Calculated properties

Compound & Symmetry & System & Functional & γ_surf [J/m^2] \\
\hline
LiSn2Te3 & P-3m1 & (0001) surface & r2SCAN+rVV10 & 0.4 \\